Computed values

β-Si3N4(0001) (NH2: 6.0 nm⁻², NH: 6.0 nm⁻²), band of the symmetric N-H stretch of NH2 bonded to Mo (one mode per cell) at the reacting site after the step N-MoCl4* + NH3 → N-MoCl3(NH2)* + HCl (earlier: MoCl5 binds at N-H and loses Cl as HCl; one surface proton had also moved), slab model with a cell area of 1.5 nm²
functional: DFT (PBEsol)
remark: the product may have lower forms
mean length of the stretching bonds: 1.024 Å

α-cristobalite SiO2(101) with 4.9 single silanols per nm², Al atom (in CH5AlN; bonded to N and C, and to 2 O of the surface) of the adsorbed product of the step O-AlMe2* + NH3 → O-AlMe(NH2)* + CH4 (earlier: AlMe3 monomer binds at O-H and loses Me as CH4), coverage 0.61 per nm²
functional: r2SCAN ΔSCF on r2SCAN+rVV10 geometries
remark: its lab check passed, but had no case like this; its calibration, in a metal, may not carry over; the product may have lower forms
core-level Al 2p3/2 binding energy (from the vacuum level of the adsorbate-free surface, calibrated to one measured line): 79.49 eV

the reaction HCOOH* → CHOH* + O* on Ir(111) precovered with 11.6 F per nm², 1.03 nm² cell
functional: harmonic transition-state theory on optB88-vdW//rev-vdW-DF2
remark: the same calculation in rev-vdW-DF2 missed its lab check on clean surfaces' barriers; any barrier to entering the layer is left out
log10 of the reaction probability per collision from the gas (300 °C, if the layer doesn't block it): -5.5

one absorbed water molecule (undissociated or split into a hydroxyl pair) in an amorphous oxide with cation ratio In:Ga:Zn = 1:4:1, at a site beside a void where it rests at charge 0 as a whole molecule, with O bonded to In at 2.24 Å
functional: HSE06 (relaxed in HSE06)
remark: a learned potential made the glass; not checked against measurements, and a related check on crystals missed; one site in one model
energy as two hydroxyls less that as the whole molecule: 0.02 eV

ScCl2 + Br⁺ dissociation channel of isolated ScCl2Br⁺
functional: ωB97M-V//ωB97X-D3(BJ)
remark: not checked against measurements; unsure, as CCSD(T) disagrees
dissociation energy at 0 K: 5.60 eV

product complex of the gas-phase ligand exchange Rh(C2H4)2(acac) + AlH3 → RhH(C2H4)2 + AlH2(acac), singlet; acac: acetylacetonate
functional: PW6B95-D3(BJ)//ωB97X-D3(BJ)
remark: not checked against measurements
enthalpy at 298 K relative to the separated reactants: -250.6 kJ/mol

removal of O2CH from gaseous Mg(O2CH)2 to leave Mg(O2CH)
functional: CCSD(T)//ωB97X-D3(BJ)
remark: not checked against measurements
bond dissociation energy at 0 K: 5.81 eV

CH2CHCCH on Si-terminated h-MoSi2(10-11)
functional: detailed balance with unit sticking on RPBE//rev-vdW-DF2
remark: the same calculation in rev-vdW-DF2 missed its lab check on binding energies
log10 of the desorption rate constant in s⁻¹ (200 °C): -5.1
log10 of the desorption rate constant in s⁻¹ (300 °C): -0.7
log10 of the desorption rate constant in s⁻¹ (400 °C): 2.4

elementary step cyclo[CH(SiCl2)CHCHCHCH]* → cyclo[CH(SiCl)CHCHCHCH]* + Cl* on the Co/Si-terminated CoSi(100) surface
functional: harmonic transition-state theory on RPBE//rev-vdW-DF2
log10 of the forward rate constant in s⁻¹ (200 °C): 7.9
log10 of the forward rate constant in s⁻¹ (300 °C): 8.6
log10 of the forward rate constant in s⁻¹ (400 °C): 9.1
log10 of the backward rate constant in s⁻¹ (300 °C, per site at unit coverages): 8.6

monoclinic HfO2 (P21/c), Y on Hf's site, charge 0, spin 1/2, about C1 symmetry, nucleus: Hf with 7 O at 2.04 to 2.22 Å, 2.14 Å from the atom with the most spin, mean of 2 alike
functional: DD-PBE0 on HSE06 geometries
remark: a lower, rearranged state exists; the isotropic part lacks core polarization
isotropic ¹⁷⁷Hf hyperfine coupling a: -17.2 MHz
axial ¹⁷⁷Hf hyperfine coupling b (A∥ = a + 2b): -0.69 MHz

gaseous Ru(C2H4), name: (ethylene)ruthenium
functional: ωB97M-V//ωB97X-D3(BJ)
remark: not checked against measurements; spin-contaminated
vertical electron affinity: 0.36 eV
adiabatic electron affinity: 0.38 eV
anion vertical detachment energy: 0.37 eV

Ca-doped tetragonal (P42/nmc) Hf0.5Zr0.5O2 with Ca on 3.12% of cation sites and compensating vacancies on 1.56% of O sites, coherent with the (111) plane of the polar phase at 0% biaxial strain, in its own most stable orientation, one SQS supercell (Zr16Hf15CaO63)
functional: r2SCAN+rVV10
volume per cation site: 33.36 Å³
mean in-plane stress (positive if tensile): -0.1 GPa

gaseous ScH(vinyl)2⁺, doublet, rearranged, cation of: hydridodivinylscandium
functional: ωB97X-D3(BJ)
Hirshfeld charge on the Sc atom: 0.88 e
Hirshfeld spin population on the Sc atom: 0.43

cobalt on the Si sublattice at the Σ11 (113)[1-10] symmetric tilt grain boundary in fluorite CoSi2, 2.13 solute atoms/nm²
functional: PBEsol + Landauer transport
remark: the same calculation in r2SCAN missed its lab check on pure metals' clean boundaries; what a magnetic solute adds depends strongly on the functional; the functionals differ on the solute's moment; may not be converged; its magnetic state is unsure
specific resistance of one spin channel alone (spin up): 3.00 fΩ m²
specific resistance of one spin channel alone (spin down): 3.00 fΩ m²

dissociation of adsorbed Si2H6 into 2 adsorbed SiH3 on Mo(110) at a F precoverage of 7.1 nm⁻², periodic surface cell of 1.12 square nanometres
functional: optB88-vdW//rev-vdW-DF2
remark: not checked against measurements; the layer rearranges into a higher form than its reference, and a lower one may exist; an adsorbate has partly split; an adsorbed state may be short-lived; it may split as it lands
reaction energy (each species adsorbed separately): -0.71 eV

the gas-phase reaction TiCpH(NMe2)2 → TiCp(NMe2) + HNMe2
functional: CCSD(T)//PBE0-D3(BJ)
remark: not checked against measurements; the saddle lies below the separated products; the products need a change of spin
activation enthalpy at 298 K (one step): 168.5 kJ/mol

anatase TiO2 with 3 Zr for Ti in 8 formula units, one quasi-random cell, stress-free, space group P2, the ideal anatase cell's axes a ≤ b
functional: r2SCAN+rVV10
remark: this method missed its lab check; the cell is polar, so this may be a frozen ferroelectric's response
soft-mode frequency along a: 35 cm-1
soft-mode frequency along b: 35 cm-1
soft-mode frequency along c: 35 cm-1
soft-mode share of the ionic permittivity along a: 0.45
soft-mode share of the ionic permittivity along b: 0.45
soft-mode share of the ionic permittivity along c: 0.23

atomic O adsorbed on fluorinated anatase TiO2(001), with 4.7 terminal F per nm², coverage of 0.78 nm⁻²
functional: r2SCAN+rVV10
remark: the real surface's reconstruction is left out
deformation energy of the surface: 1.34 eV
interaction energy of the deformed adsorbate and surface: -3.37 eV
nonlocal dispersion term of the adsorption energy: -0.14 eV
zero-point energy change on adsorption: 0.09 eV
highest harmonic wavenumber of the adsorbate: 954 cm-1

bixbyite In2O3 (Ia-3, no. 206), vanadium incorporated on the In sublattice, In site surrounded by 6 O atoms averaging 2.19 Å away, m_tot(q = +2) = 0 μB, m_tot(q = +1) = 1 μB
functional: hybrid DFT (HSE06)
remark: the host also self-traps holes; such barriers missed their lab check, and real ones can be far lower
classical capture barrier from the configuration-coordinate curves (hole capture at charge +1): 0.10 eV
Marcus capture barrier (hole capture at charge +1): 0.05 eV

alpha-quartz GeO2 (P3121, no. 152), Al incorporated on the Ge sublattice (Al_{Ge}), growth conditions chosen to minimise the dopant's formation energy, chemical potentials of -6.76 eV (Al) and -3.08 eV (Ge) referenced to the elements
functional: r2SCAN with HSE06 band edges
remark: not converged with the cell's size; not checked against measurements
formation energy with Fermi level at valence band top (charge +3): -0.82 eV

H-covered Ge(001)-2×1, strained by −1.5% in its plane, reaction H* + H* → H2(g) (recombinative desorption) with one atom from each of two neighbouring top atoms that aren't dimerised (GeH-H and GeH-H), 2.48 nm² cell
functional: transition-state theory on RPBE//r2SCAN+rVV10
remark: r2SCAN+rVV10 missed its lab check on barriers; a lower path may exist
log10 of the rate constant of crossing the barrier in s⁻¹ (300 °C): -0.6
log10 of the rate constant of crossing the barrier in s⁻¹ (400 °C): 1.8
log10 of the rate constant of crossing the barrier in s⁻¹ (500 °C): 3.6

reaction C6H6* → cyclo[CCHCHCHCHCH]* + H* on Al-terminated γ-TiAl(110)
functional: r2SCAN+rVV10//rev-vdW-DF2
remark: the same calculation in rev-vdW-DF2 missed its lab check; the slab's lower magnetic state isn't used
activation barrier from the adsorbed reactant: 1.43 eV
energy of the transition state relative to the gas-phase reactant: 0.93 eV

aluminum–cesium neutral-atom pair in isolation, lowest-lying state found, classical elastic scattering, repulsive part of the interaction, vs. relative kinetic energy
functional: scalar-relativistic r2SCAN
remark: not checked against measurements
momentum-transfer cross section (at 100 eV): 4.59 Å²
momentum-transfer cross section (at 300 eV): 2.53 Å²
momentum-transfer cross section (at 1000 eV): 1.25 Å²
momentum-transfer cross section (at 3000 eV): 0.584 Å²

dissociative attachment process e + MoBr(CO)2 → Br + Mo(CO)2⁻ in the gas phase
functional: PBE0-D3(BJ)//ωB97X-D3(BJ)
remark: not checked against measurements; a ground state's spin is unsure
thermochemical threshold energy at 0 K: 2.47 eV